DFT results

Compound	Case	Theory	Remark	EB(W 4f7/2) (EF = 0, calibrated to one experimental line) [eV]	Binding energy offset of the tungsten 4f7/2 photoemission peak from the substrate's own peak [eV]
adsorbate-free W (110) facet	surface W atom (bonded to 10 W, and to C of the adsorbate; 0.1 Å above the adsorbate-free surface's top heavy atom; one of 2 alike) beside intact adsorbed hexafluorobutadiene, coverage 0.88 per nm²	RPBE ΔSCF on r2SCAN+rVV10 geometries	its lab check passed, but had no case like this; at best metastable, as a reacted form is lower	31.03	-0.36